| Formula | Case | Method | Remark | Zero-point energy correction [eV] |
|---|---|---|---|---|
| gaseous Fe(CO)3(thf)⁻ | doublet, anion of: tricarbonyl(tetrahydrofuran)iron | ωB97X-D3(BJ) | - | 3.894 |
| gaseous Cr(CO)5(N2)⁻ | doublet, in loosely held pieces, anion of: pentacarbonyl(dinitrogen)chromium | ωB97X-D3(BJ) | - | 1.305 |
| gaseous PCl2(hmds) | name: (bis(trimethylsilyl)amino)dichlorophosphine | ωB97X-D3(BJ) | - | 6.432 |
| gaseous GeH3(hmds)⁻ | doublet, anion of: (bis(trimethylsilyl)amino)germane | ωB97X-D3(BJ) | the ion is at best metastable | 6.775 |
| gaseous Ir(iPr-amd)(C2H4) | name: (N,N'-diisopropylacetamidinato)(ethylene)iridium | ωB97X-D3(BJ) | - | 8.169 |